Computed values

1. transition state for diffusion of N into the Al-terminated θ-CuAl2(001) surface, N loading 5.5 atoms/nm² (4 per cell), one atom—the most weakly bound—between its preferred sites ≤ 2.15 Å and 2.15–5 Å deep, rest of the layer on the surface: rev-vdW-DF2 signed vertical distance of N above the clean slab's top atoms -1.71 Å, d_min(N–Al) 1.84 Å, r(N···N) to the closest other N in the layer 3.00 Å, AIM atomic charge q_N -2.41 e
2. N at a subsurface interstitial site of Mo(100), 1.3 nitrogen atoms per nm², in the most stable of the sites lying up to 2.15 Å under the surface: rev-vdW-DF2 (remark: run without spin, though it may be magnetic) signed vertical distance of N above the clean slab's top atoms -2.78 Å, d_min(N–Mo) 1.99 Å, AIM atomic charge q_N -1.43 e